DFT results

Formula, Space group, System, experiment, Functional, Remark, Result
orthorhombic In2NCl, Pmn21, "freestanding sheet, 2L", -, DFT (LDA), -, VBM depth below vacuum 6.07 eV
rhombohedral Hg5SSe4, R3m, "(11-20) facet, 4.3 Å thick layer", -, WC, -, calculated smallest valence-to-conduction band gap at the same k-point 1.116 eV
Li2MnCoAs2, P-4m2, "(001) surface, 18.7 Å film", -, DFT-PBE, doubtful, net magnetization 0.26 Bohr magnetons per atom
tetragonal ScHfRu2, P4/mmm, "(110) facet, 9.1 Å thick layer", -, DFT-PBE, -, D(E) averaged from about 0.2 eV below to about 0.2 eV above EF 0.921 states/eV per atom
triclinic HfTiZr2O8, P-1, -, -, SevenNet-0 (machine-learned potential), -, ΔHf -3.31 eV/atom
MgZnO2, R-3m, "(11-20) surface, 7.6 Å film", -, DFT-PBE, -, average nearest-neighbour interatomic distance 2.060 Å; geometric slab thickness excluding atomic radii 6.015 Å; minimum atomic pair distance r_min 2.000 Å
trigonal Sn3SeTe2, P-3m1, -, -, DFT-PBEsol, -, ΔHf -0.34 eV/atom
tetragonal SrAgNiAs2, I-4m2, "neutral Ag vacancy (V_{Ag}), 25-atom supercell at +2% equibiaxial strain parallel to (001), pure elements as reservoirs", -, DFT-PBEsol, -, ΔEf -0.52 eV
orthorhombic Fe2Ni, Cmme, "(110) facet, 5.8 Å thick layer", -, DFT (LDA), doubtful: it includes the strain energy of another functional's geometry, γ_surf 3.14 J m-2
orthorhombic HfVSi4, Amm2, "(010) facet, 7.1 Å thick layer", -, DFT-PBE, -, γ_surf 1.61 J m-2
L21 Ru2TiSn, -, -, -, WC, -, mean Fermi velocity ⟨vF⟩ 2.010 10⁵ m/s
cubic HfNi5, F-43m, "Pt-for-Ni substitution (Pt_{Ni}) (6-fold site), substitution level 1/20", -, BLYP, -, largest atomic spin magnetic moment 0.003 Bohr magnetons
SnSi4C3Ge2, Cm, "neutral Li interstitial, 30-atom cell", -, PBE+D3(BJ), -, D(E) averaged from about 0.4 eV below to about 0.4 eV above EF 0.197 states/eV per atom
rhombohedral NaLiNb2O6, R3, -, -, DFT (r2SCAN), doubtful: it includes the strain energy of another functional's geometry, formation energy referenced to the R3c phases of LiNbO3 and NaNbO3 15.54 meV per atom
Bi2Sb2Se3Te3, Cm, -, -, PBE+D3(BJ), doubtful: the gap is so narrow that the bands may be inverted, hole effective mass (harmonic mean over directions) 0.147 m₀
layered hexagonal aluminium nitride, -, "(0001) facet, 10.4 Å thick layer", "AlN (wurtzite, P63mc): electron affinity = 1.9 eV (298 K)", DFT (LDA), -, conduction band minimum below the vacuum level 2.37 eV